Calculated properties

Crystal  Symmetry  Case  Functional  Remark  Result
Na2MgSi5O12 pyroxene  -  conduction-band electrons  HSE06 + spin-orbit coupling  -  Seebeck coefficient at 300 K (doping 1e+18 per cm³) -388 μV/K; Seebeck coefficient at 300 K (doping 1e+19 per cm³) -199 μV/K; Seebeck coefficient at 300 K (doping 1e+20 per cm³) -59 μV/K
zinc tetraphosphide  P41212  hole transport  r²SCAN + spin-orbit coupling  The undoped crystal's own electrons and holes change the coefficient by 10 μV/K or more up to 10¹⁸ per cm³ at 900 K, and the second set's often at heavier doping and lower temperature too. Those values hang on the gap, and on giving electrons and holes the same relaxation time. r2SCAN usually makes a gap too narrow. HSE06 gives these bands a gap of 1.55 eV  Seebeck coefficient at 300 K (doping 1e+18 per cm³) 679 μV/K; Seebeck coefficient at 300 K (doping 1e+19 per cm³) 481 μV/K; Seebeck coefficient at 300 K (doping 1e+20 per cm³) 288 μV/K; Seebeck coefficient at 300 K (doping 1e+21 per cm³) 115 μV/K
palladium(II) selenite  C2/m  hole transport  r²SCAN + spin-orbit coupling  The undoped crystal's own electrons and holes change the coefficient by 10 μV/K or more up to 10¹⁸ per cm³ at 600 K and up to 10¹⁹ at 900 K, and the second set's often at heavier doping and lower temperature too. Those values, of which some even have their sign reversed, hang on the gap, and on giving electrons and holes the same relaxation time. r2SCAN usually makes a gap too narrow. HSE06 gives these bands a gap of 2.18 eV  Seebeck coefficient at 300 K (doping 1e+18 per cm³) 666 μV/K; Seebeck coefficient at 300 K (doping 1e+19 per cm³) 467 μV/K; Seebeck coefficient at 300 K (doping 1e+20 per cm³) 269 μV/K; Seebeck coefficient at 300 K (doping 1e+21 per cm³) 83 μV/K
calcium monophosphide  P-62m  conduction-band electrons  HSE06 + spin-orbit coupling  -  Seebeck coefficient at 300 K (doping 1e+18 per cm³) -460 μV/K; Seebeck coefficient at 300 K (doping 1e+19 per cm³) -268 μV/K; Seebeck coefficient at 300 K (doping 1e+20 per cm³) -121 μV/K; Seebeck coefficient at 300 K (doping 1e+21 per cm³) -53 μV/K
CuMo2SbO8  C2/c  hole transport  HSE06 + spin-orbit coupling  The holes are so heavy that they may hop rather than move in bands, which the calculation assumes  Seebeck coefficient at 300 K (doping 1e+18 per cm³) 764 μV/K; Seebeck coefficient at 300 K (doping 1e+19 per cm³) 566 μV/K; Seebeck coefficient at 300 K (doping 1e+20 per cm³) 367 μV/K; Seebeck coefficient at 300 K (doping 1e+21 per cm³) 166 μV/K
PtAu2F6  P21/c  hole transport  HSE06 + spin-orbit coupling  -  Seebeck coefficient at 300 K (doping 1e+18 per cm³) 674 μV/K; Seebeck coefficient at 300 K (doping 1e+19 per cm³) 477 μV/K; Seebeck coefficient at 300 K (doping 1e+20 per cm³) 285 μV/K; Seebeck coefficient at 300 K (doping 1e+21 per cm³) 123 μV/K
NZP-type calcium titanium phosphate  -  hole transport  HSE06 + spin-orbit coupling  The holes are so heavy that they may hop rather than move in bands, which the calculation assumes  Seebeck coefficient at 300 K (doping 1e+18 per cm³) 795 μV/K; Seebeck coefficient at 300 K (doping 1e+19 per cm³) 596 μV/K; Seebeck coefficient at 300 K (doping 1e+20 per cm³) 397 μV/K; Seebeck coefficient at 300 K (doping 1e+21 per cm³) 194 μV/K
SrAs2O6  P63/mcm  holes  HSE06 + spin-orbit coupling  -  Seebeck coefficient at 300 K (doping 1e+18 per cm³) 786 μV/K; Seebeck coefficient at 300 K (doping 1e+19 per cm³) 588 μV/K; Seebeck coefficient at 300 K (doping 1e+20 per cm³) 392 μV/K; Seebeck coefficient at 300 K (doping 1e+21 per cm³) 206 μV/K
LaBiF6  Amm2  conduction-band electrons  HSE06 + spin-orbit coupling  -  Seebeck coefficient at 300 K (doping 1e+18 per cm³) -588 μV/K; Seebeck coefficient at 300 K (doping 1e+19 per cm³) -390 μV/K; Seebeck coefficient at 300 K (doping 1e+20 per cm³) -202 μV/K; Seebeck coefficient at 300 K (doping 1e+21 per cm³) -56 μV/K
orthorhombic perovskite neodymium scandium oxide  -  conduction-band electrons  HSE06  -  Seebeck coefficient at 300 K (doping 1e+18 per cm³) -683 μV/K; Seebeck coefficient at 300 K (doping 1e+19 per cm³) -485 μV/K; Seebeck coefficient at 300 K (doping 1e+20 per cm³) -291 μV/K; Seebeck coefficient at 300 K (doping 1e+21 per cm³) -131 μV/K
RhAsO4  I41md  conduction-band electrons  HSE06 + spin-orbit coupling  -  Seebeck coefficient at 300 K (doping 1e+18 per cm³) -427 μV/K; Seebeck coefficient at 300 K (doping 1e+19 per cm³) -235 μV/K; Seebeck coefficient at 300 K (doping 1e+20 per cm³) -81 μV/K
ditantalum pentoxide  Cm  hole transport  r²SCAN + spin-orbit coupling  -  Seebeck coefficient at 300 K (doping 1e+18 per cm³) 707 μV/K; Seebeck coefficient at 300 K (doping 1e+19 per cm³) 509 μV/K; Seebeck coefficient at 300 K (doping 1e+20 per cm³) 315 μV/K; Seebeck coefficient at 300 K (doping 1e+21 per cm³) 142 μV/K
Ag3Bi3TiS8  R-3m  electrons  HSE06 + spin-orbit coupling  -  Seebeck coefficient at 300 K (doping 1e+18 per cm³) -460 μV/K; Seebeck coefficient at 300 K (doping 1e+19 per cm³) -273 μV/K; Seebeck coefficient at 300 K (doping 1e+20 per cm³) -151 μV/K; Seebeck coefficient at 300 K (doping 1e+21 per cm³) -96 μV/K
RbGeIO6  P312  conduction-band electrons  HSE06 + spin-orbit coupling  -  Seebeck coefficient at 300 K (doping 1e+18 per cm³) -435 μV/K; Seebeck coefficient at 300 K (doping 1e+19 per cm³) -242 μV/K; Seebeck coefficient at 300 K (doping 1e+20 per cm³) -86 μV/K; Seebeck coefficient at 300 K (doping 1e+21 per cm³) -23 μV/K
PtSe4  P21/c  conduction-band electrons  HSE06 + spin-orbit coupling  -  Seebeck coefficient at 300 K (doping 1e+18 per cm³) -7 μV/K; Seebeck coefficient at 300 K (doping 1e+19 per cm³) -10 μV/K; Seebeck coefficient at 300 K (doping 1e+20 per cm³) -38 μV/K; Seebeck coefficient at 300 K (doping 1e+21 per cm³) -38 μV/K
MgCdSi2P4  I-4  hole transport  HSE06 + spin-orbit coupling  -  Seebeck coefficient at 300 K (doping 1e+18 per cm³) 494 μV/K; Seebeck coefficient at 300 K (doping 1e+19 per cm³) 317 μV/K; Seebeck coefficient at 300 K (doping 1e+20 per cm³) 212 μV/K; Seebeck coefficient at 300 K (doping 1e+21 per cm³) 110 μV/K
α-distrontium diphosphate  -  conduction-band electrons  r²SCAN + spin-orbit coupling  -  Seebeck coefficient at 300 K (doping 1e+18 per cm³) -409 μV/K; Seebeck coefficient at 300 K (doping 1e+19 per cm³) -218 μV/K; Seebeck coefficient at 300 K (doping 1e+20 per cm³) -72 μV/K
LiInRh4O8  F-43m  electrons  r²SCAN + spin-orbit coupling  The undoped crystal's own electrons and holes change the coefficient by 10 μV/K or more up to 10¹⁸ per cm³ at 900 K, and the second set's often at heavier doping and lower temperature too. Those values hang on the gap, and on giving electrons and holes the same relaxation time. r2SCAN usually makes a gap too narrow. HSE06 gives these bands a gap of 2.36 eV  Seebeck coefficient at 300 K (doping 1e+18 per cm³) -506 μV/K; Seebeck coefficient at 300 K (doping 1e+19 per cm³) -310 μV/K; Seebeck coefficient at 300 K (doping 1e+20 per cm³) -134 μV/K; Seebeck coefficient at 300 K (doping 1e+21 per cm³) -36 μV/K
HfTi2N4  Cmcm  conduction-band electrons  HSE06 + spin-orbit coupling  -  Seebeck coefficient at 300 K (doping 1e+18 per cm³) -10 μV/K; Seebeck coefficient at 300 K (doping 1e+19 per cm³) -13 μV/K; Seebeck coefficient at 300 K (doping 1e+20 per cm³) -34 μV/K; Seebeck coefficient at 300 K (doping 1e+21 per cm³) -16 μV/K
MgTiN2  R-3m  hole transport  r²SCAN + spin-orbit coupling  The undoped crystal's own electrons and holes change the coefficient by 10 μV/K or more up to 10¹⁸ per cm³ at 600 K and up to 10¹⁹ at 900 K, and the second set's often at heavier doping and lower temperature too. Those values hang on the gap, and on giving electrons and holes the same relaxation time. r2SCAN usually makes a gap too narrow. HSE06 gives these bands a gap of 1.27 eV  Seebeck coefficient at 300 K (doping 1e+18 per cm³) 491 μV/K; Seebeck coefficient at 300 K (doping 1e+19 per cm³) 297 μV/K; Seebeck coefficient at 300 K (doping 1e+20 per cm³) 126 μV/K; Seebeck coefficient at 300 K (doping 1e+21 per cm³) 58 μV/K
BaSr2GaO4F  I4/mcm  hole transport  HSE06 + spin-orbit coupling  -  Seebeck coefficient at 300 K (doping 1e+18 per cm³) 708 μV/K; Seebeck coefficient at 300 K (doping 1e+19 per cm³) 510 μV/K; Seebeck coefficient at 300 K (doping 1e+20 per cm³) 313 μV/K; Seebeck coefficient at 300 K (doping 1e+21 per cm³) 130 μV/K
IrAsS  Pca21  conduction-band electrons  r²SCAN + spin-orbit coupling  -  Seebeck coefficient at 300 K (doping 1e+18 per cm³) -436 μV/K; Seebeck coefficient at 300 K (doping 1e+19 per cm³) -243 μV/K; Seebeck coefficient at 300 K (doping 1e+20 per cm³) -87 μV/K; Seebeck coefficient at 300 K (doping 1e+21 per cm³) -23 μV/K
Na2PdSe2  Cmc21  hole transport  HSE06 + spin-orbit coupling  -  Seebeck coefficient at 300 K (doping 1e+18 per cm³) 562 μV/K; Seebeck coefficient at 300 K (doping 1e+19 per cm³) 366 μV/K; Seebeck coefficient at 300 K (doping 1e+20 per cm³) 187 μV/K; Seebeck coefficient at 300 K (doping 1e+21 per cm³) 56 μV/K
B31 rhodium monosilicide  -  conduction-band electrons  r²SCAN + spin-orbit coupling  The undoped crystal's own electrons and holes change the coefficient by 10 μV/K or more up to 10²¹ per cm³ at 300 K, up to 10²¹ at 600 K and up to 10²¹ at 900 K, and the second set's often at heavier doping and lower temperature too. Those values hang on the overlap, and on giving electrons and holes the same relaxation time. HSE06 gives these bands no gap  Seebeck coefficient at 300 K (doping 1e+18 per cm³) -16 μV/K; Seebeck coefficient at 300 K (doping 1e+19 per cm³) -16 μV/K; Seebeck coefficient at 300 K (doping 1e+20 per cm³) -15 μV/K; Seebeck coefficient at 300 K (doping 1e+21 per cm³) -10 μV/K